Simulation summary

According to r2SCAN + transition-state theory, amorphous indium gallium zinc oxide (In:Ga:Zn = 3:1:1 in atomic ratio) with interstitial hydrogen (N = 168 atoms, sample 5) (remark: a learned potential made the glass; the activation energy is too high, to judge by measurements) has an activation energy of the defect's diffusivity (charge +1, 100 to 400 °C) of 1.27 eV and a log10 of the diffusivity's Arrhenius prefactor in cm²/s (charge +1, 100 to 400 °C) of -0.6. At the rev-vdW-DF2 level, Pd6P (P21/c) shows a shortest Pd-Pd distance of 2.749 Å and a shortest P-Pd distance of 2.268 Å. According to harmonic transition-state theory on optB88-vdW//rev-vdW-DF2, the reaction Co(iPr-amd)2* → Co(iPr-amd)* + iPr-amd* on Co/Si-terminated CoSi(100) (iPr-amd: N,N'-diisopropylacetamidinate) (remark: the same calculation in rev-vdW-DF2 missed its lab check on barriers; close to its periodic image, so may depend on the cell's size; the barrier may be far too high, as the path may not begin at the reactant's lowest pose; only an estimate, as no saddle converged) has a log10 of the forward rate constant in s⁻¹ (200 °C) of -1.0, a log10 of the forward rate constant in s⁻¹ (300 °C) of 1.4 and a log10 of the forward rate constant in s⁻¹ (400 °C) of 3.1. At the HSE06-D3(BJ)//r2SCAN+rVV10 level, the reaction In* + 3 HCl(g) + TMEDA(g) → In vacancy holding 3 H + InCl3(TMEDA)(g) (TMEDA = tetramethylethylenediamine) at a top In atom (originally bonded to 5 O) on bare bixbyite In2O3(111) (1.78 nm² cell) (remark: not checked against measurements; the last uptake includes an O atom's return to its site) shows an overall reaction energy per atom removed of -3.31 eV. According to PBEsol + Boltzmann transport with a constant mean free path, Zn5Rh8B4 (Cmmm) (relaxed using the r2SCAN functional, c the shortest axis and b the longest) (remark: the same calculation in r2SCAN missed its lab check; so anisotropic that a polycrystal's value can lie far from the mean) has an ordinary weak-field Hall coefficient at 295 K (negative if electron-like) (field along a) of 3.28 ×10⁻¹⁰ m³/C, an ordinary weak-field Hall coefficient at 295 K (negative if electron-like) (field along b) of 1.60 ×10⁻¹⁰ m³/C, an ordinary weak-field Hall coefficient at 295 K (negative if electron-like) (field along c) of 0.338 ×10⁻¹⁰ m³/C and an ordinary weak-field Hall coefficient at 295 K (negative if electron-like) (averaged over directions) of 1.74 ×10⁻¹⁰ m³/C. At the BEEF-vdW on rescaled rev-vdW-DF2 geometries level, C substituting for one Ti atom at a depth of 1.1 Å in Si/Ti-terminated Ti5Si3(0001) (C moves off-site on relaxation) (remark: the same calculation in rev-vdW-DF2 missed its lab check on pure metals) shows a substitution energy (C taken from gaseous CH4 minus 2 H2, Ti returned to solid Ti) of 5.22 eV and a segregation energy (from the like site 3.8 Å deep, negative if this site is favored) of -0.02 eV. At the DFT (LDA) level, wz-AlN:Ca,Zr with 16.7% Ca and 16.7% Zr as percentages of all cation sites ((0001) thin film under +2% biaxial strain, one quasirandom Al32Ca8Zr8N48 supercell, monodomain state) (remark: not checked against measurements) shows a piezoelectric constant e33 of 2.64 C/m², a piezoelectric constant e31 of -0.63 C/m², a piezoelectric constant e15 of -0.22 C/m² and a piezoelectric constant e31,f of a clamped film of -2.43 C/m². At the r2SCAN with HSE06 band edges level, a K dopant on a Si site in Si2ON2 (disilicon dinitride oxide) (Cmc21) (growth conditions chosen to minimise the dopant's formation energy, chemical potentials of -1.05 eV (K) and -1.6 eV (Si) referenced to the elements) (remark: not converged with the cell's size; an unsure finite-size correction; not checked against measurements) shows a formation energy with Fermi level at valence band top (charge +3) of 7.91 eV and a formation energy with Fermi level at valence band top (charge -3) of 18.27 eV.